DFT results

## H-terminated Si(110) (one H per top-layer Si atom), reaction GeCl4 → GeCl3* + Cl* (opening one of the surface's Si-Si bonds), 1.25 nm² cell, gas at 10 Pa
transition-state theory on r2SCAN+rVV10 results
remark: this method missed its lab check on sticking probabilities; a lower path may exist; a structure isn't fully relaxed; with estimated vibrations
log10 of the net rate per site in s⁻¹, ignoring competing reactions (150 °C): -33.0
log10 of the net rate per site in s⁻¹, ignoring competing reactions (250 °C): -26.6
log10 of the net rate per site in s⁻¹, ignoring competing reactions (350 °C): -22.3
log10 of the net rate per site in s⁻¹, ignoring competing reactions (450 °C): -19.1

## non-crystalline HfO₂ with 6.7 surface OH groups per square nanometer, reaction O-H* + HfCp(OMe)3 → O-Hf(C5H5)(OMe)2* + MeOH (HfCp(OMe)3 = (cyclopentadienyl)trimethoxohafnium) at a full inhibitor layer of (dimethylamino)trimethylsilane (bound by SiMe3(NMe2) + H* → SiC3H9* + C2H7N; 2.5 per nm²), less one molecule per cell,, 1.19 nm² cell, gas at 10 Pa
transition-state theory on ωB97M-V//r2SCAN+rVV10 results
remark: not checked against measurements; one patch of a glass that a learned potential made; with estimated vibrations
log10 of the net rate per site in s⁻¹, ignoring competing reactions (150 °C): -0.5
log10 of the net rate per site in s⁻¹, ignoring competing reactions (250 °C): 0.2
log10 of the net rate per site in s⁻¹, ignoring competing reactions (350 °C): -0.5

## hydroxylated hexagonal La₂O₃(0001) (10.0 OH/nm²), reaction [C6H6N]* + MoO2Cl2 → Cl* + [C6H6N]MoO2Cl at a full inhibitor layer of aniline (bound by aniline + OH* → C6H6N* + H2O; 3.3 per nm²), less one molecule per cell,, 1.20 nm² cell, gas at 10 Pa
transition-state theory on HSE06-D3(BJ)//r2SCAN+rVV10 results
remark: not checked against measurements; from a constrained structure, not a true saddle; the products lie above the transition state; the slab has a lower form; the surface has many forms, and lower ones may exist; with estimated vibrations
log10 of the net rate per site in s⁻¹, ignoring competing reactions (250 °C): 4.2
log10 of the net rate per site in s⁻¹, ignoring competing reactions (400 °C): 4.2
log10 of the net rate per site in s⁻¹, ignoring competing reactions (550 °C): 4.1

## clean Cu(111), reaction [C6H4N3]* + Ru(tmm)(CO)3 → [C6H4N3]Ru(tmm)(CO)2* + CO (Ru(tmm)(CO)3 = tricarbonyl(trimethylenemethane)ruthenium) at a full inhibitor layer of benzotriazole (bound by benzotriazole → C6H4N3* + ½ H2; 4.7 per nm²), 1.48 nm² cell, gas at 10 Pa
transition-state theory on optB88-vdW//r2SCAN+rVV10 results
remark: not checked against measurements; from a constrained structure, not a true saddle; the final products' energy is unknown; with estimated vibrations
log10 of the net rate per site in s⁻¹, ignoring competing reactions (150 °C): -43.4
log10 of the net rate per site in s⁻¹, ignoring competing reactions (250 °C): -35.3
log10 of the net rate per site in s⁻¹, ignoring competing reactions (350 °C): -29.8